Calculated properties

According to r²SCAN, an ordered alloy with Ir on 1 of 16 Mo sites in Mo [Im-3m] (neutral Mo15Ir cell of symmetry Pm-3m) has an average lattice parameter a referred to the host unit cell of 3.145 Å.